First-principles data

Crystal & Space group & Functional & Voigt–Reuss–Hill shear modulus [GPa] & Modulus of elasticity (Hill average) [GPa] & Elastic stiffness constant C$_{11}$ [GPa] & Elastic stiffness constant C$_{12}$ [GPa] & Elastic stiffness constant C$_{13}$ [GPa] & Elastic stiffness constant C$_{33}$ [GPa] \\
\hline
Lu-Y compound LuY$_{4}$ & I4/m & PET-OMAD-S (machine-learned potential) & 20.88 & 53.09 & 61.67 & 24.56 & 29.59 & 57.40 \\